Calculated properties

Q: What does PBE+D3(BJ) give for monoclinic PbCdI₄ (lead cadmium iodide) in P2/m?
A: The mean spacing of the layers is 6.876 Å.